DFT results

compound, symmetry, case, measured, functional, remark, result
GaSc₃C, "Pm3̄m, No. 221", -, -, r²SCAN, -, mass density 4.04 g/cc; decomposition energy (negative if stable) -154 meV atom⁻¹; E_coh per atom 5.29 eV/atom; DOS(E_F) 0.07 per eV per atom
Pd₈Te, "I4/mmm, No. 139", -, -, r²SCAN, -, second-highest principal plasma energy divided by the highest 0.91; solar-weighted absorptance of a planar surface 29 %; light transmittance τ_v of a layer of thickness 10 nm under daylight illumination 24 %; localized surface plasmon resonance quality factor −ε_1/ε_2 at 800 nm 0.75; optical reflectivity at a wavelength of 800 nm 75 %; reflectivity difference ΔR between polarisations at λ = 800 nm 0 points
BaSbO2Cl, Cmcm, -, -, r²SCAN, -, modulus of rigidity 23 GPa; Young modulus 60 GPa
ordered Mg₀.₂Zn₀.₈S, "I4̄, No. 82", -, -, HSE06, -, theoretical minimum vertical gap between the valence and conduction bands 3.64 eV
Y6OsO12, R-3, (0001) surface, -, r²SCAN, -, surface energy σ 0.9 J/m²
monoclinic PbSeO₄, -, -, -, "HSE06, with r2SCAN's spin-orbit correction", -, theoretical bandgap of the photodiode absorber 4.77 eV
InSiSe₃, "R3̄, No. 148", -, -, r2SCAN+rVV10, -, V/N 25 Å^3/atom
γ-CuMoO4, P-1, -, -, r2SCAN+U, the magnetic order is undecided, magnetic moment per atom 0.0 Bohr magnetons per atom
NbTi₃La₃Ba₂O₁₅, "P3c1, No. 158", -, -, r²SCAN, -, "MFP below which phonons contribute 50% of κ_lat at 300 K (r²SCAN, BTE) 9.9 nm; proportion of heat-carrying phonon scattering due to four-phonon interactions in an r2SCAN BTE calculation at 300 K 13.6 %"
Mo₂Sr₅N₇(111), "P1̄, No. 2", -, -, r2SCAN+rVV10, -, surface energy σ 0.9 J/m²
In₂TeS₂, "I4₁md, No. 109", -, -, a fit to the RPA's screening (on r2SCAN's bands), -, screening wave vector 1.16 Å⁻¹
Cd₂Au₃Ba(301), "Pnma, No. 62", -, -, r²SCAN, -, surface energy σ 0.7 J/m²
Lu3Os3Ga8Sb, Pm-3m, -, -, Boltzmann equation in the hybrid HSE06, -, "ratio of coherences' conductivity κ_C to total lattice thermal conductivity at 300 K (Boltzmann equation, HSE06) 8.52 %; mean relative phonon linewidth at 300 K (BTE, HSE06) 1.96 %"
orthorhombic GeS, "Pnma, No. 62", "gap: HSE06, wavelength: 589, thickness: 500", "refractive index 3.5 (single crystal, 298 K, zero-frequency limit, electronic part only)", "an independent-particle absorption spectrum (r2SCAN+rVV10, shifted to HSE06's gap)", -, theoretical offset of the absorption edge above E_g 0.68 eV; 589 nm refractive index 3.75; double refraction for 589 nm light 0.203
CuLuBaS₃, "Cmcm, No. 63", -, -, HSE06, -, "lattice thermal conductivity κ_a at 300 K (Boltzmann transport, HSE06 hybrid functional) 3.88 W m⁻¹ K⁻¹; lattice thermal conductivity along the b axis at 300 K from the Boltzmann transport equation with HSE06 1.75 W m⁻¹ K⁻¹; phonon thermal conductivity along c at 300 K from Boltzmann transport calculations with the HSE06 hybrid functional 2.12 W m⁻¹ K⁻¹; HSE06 BTE mean free path Λ_50 at 50% thermal conductivity accumulation at 300 K 20.0 nm; average lattice thermal conductivity without isotope scattering at 300 K from the Boltzmann transport equation using HSE06 2.60 W m⁻¹ K⁻¹; four-phonon scattering rate normalized to the total rate for heat-carrying phonons at 300 K (BTE at the HSE06 level) 15.2 %"
Ga₃Cu₇Th₂, "P2/m, No. 10", -, -, r²SCAN, -, electrical resistivity at 300 K 26 μΩ-cm
ordered Ba₀.₅Sr₀.₅Y₂O₄, "Pmc2₁, No. 26", -, -, HSE06, without LO-TO splitting, highest Γ-point phonon frequency 621 cm⁻¹
3R-ScAgO₂, -, -, -, r²SCAN, -, V/N 14 Å^3/atom
HfS₂O₈, "Pnma, No. 62", -, -, r²SCAN, -, E_f -2.1 eV/atom
VBa₂N₃, "Cmce, No. 64", -, -, r2SCAN+rVV10, -, V/N 18 Å^3/atom
Y₃C, "C2/m, No. 12", -, -, rev-vdW-DF2, -, theoretical E_gap 0.0 eV
Na2Mg2(SO4)3, C2/c, -, -, AMSET (on r2SCAN's bands), -, electron mobility (μ_e) in the PD 21.2 cm²/Vs; hole drift mobility in the photodiode 2.2 cm²/Vs
Cs₂LiIrC₆N₆, "Fm3̄m, No. 225", -, -, DD-r2SCANH with spin-orbit coupling, -, theoretical E_gap 8.4 eV
NaK₂As, "P6₃/mmc, No. 194", -, -, r²SCAN, -, V/N 32 Å^3/atom
Ag2ZnMnO4, P2/c, -, -, r2SCAN+U, -, theoretical E_gap 0.9 eV
RuSrSi₂(100), "P2₁/m, No. 11", -, -, r²SCAN, -, E_vac − E_F 2.4 eV
rock-salt ZrN, Fm-3m, -, electron–phonon coupling constant 0.67, linear response in r2SCAN, -, electron-phonon mass enhancement parameter λ 0.84
ZrY₃O₆(0001), "R3̄, No. 148", -, -, r2SCAN+rVV10, may be polar, surface energy σ 1.3 J/m²
Cd₃Cs₂Te₄, "Ibam, No. 72", -, "band gap 2.45 eV (single crystal, direct, undoped)", HSE06, -, theoretical minimum vertical gap between the valence and conduction bands 2.49 eV; theoretical electronic band gap E_g with SOC included 2.24 eV
BeO, P42/mnm, -, -, r²SCAN, -, "largest eigenvalue of κ_lat (r2SCAN, phonon BTE, T = 300 K) 296.71 W m⁻¹ K⁻¹"
Co3NiSi8, Pm-3m, -, -, "r2SCAN, harmonic", -, "highest frequency in the r²SCAN phonon dispersion 415 cm⁻¹; lowest phonon frequency at cell-doubling wave vectors from r2SCAN (negative values denote imaginary modes) 115 cm⁻¹; upper-to-lower edge frequency ratio of the lowest phonon band gap (r2SCAN, 1 if no gap) 1; volumetric heat capacity at 298 K in the harmonic approximation (r2SCAN) 2.754 MJ/(m³·K)"
CrYGeO₅, "Pbam, No. 55", -, -, r2SCAN+U, -, magnetic moment per atom 0.0 Bohr magnetons per atom